First-principles data

Compound, Symmetry, Case, Method, Spin-wave stiffness by the fit to orders [meV Å²]
orthorhombic MnCrTe2I, Pnma, transition: Curie, r2SCAN fit to orders, 111
CrMoO4, Cmmm, transition: Curie, r2SCAN+U fit to orders, 136